DFT results

| crystal | system | method | remark | Al 2p3/2 binding energy shift relative to the substrate peak [eV] |
|---|---|---|---|---|
| clean α-Al2O3(1-102) | surface Al atom (bonded to 5 O, and to S of the adsorbate; level with the adsorbate-free surface's top heavy atom) beside reacted H2S (split into SH (on Al) and H (on O)), areal coverage of 0.82 per square nanometer | PBEsol ΔSCF on r²SCAN+rVV10 geometries | its lab check passed, but had no case like this; other products may be lower | -0.15 |